We ran r2SCAN molecular dynamics on the O PKA in disilicon dinitride oxide (sinoite structure, c < b < a, PKA bonded to 2 Si, 200-atom supercell, 0 K, recoil direction about 3° from [0-10] and 100° from the direction to a bonded neighbor, single trajectory, PKA energy 13.1 eV) and found that its minimum O–Si distance reached in the cell is 1.54 Å and its Si–Si distance of closest approach in the simulation cell is 2.46 Å.